Calculated properties

Q: What does DFT (LDA) give for Li4Al3GaC4 [P-43m]?
A: The energy of mixing from LiGaC and LiAlC in the F-43m structure is 0.990 meV/atom.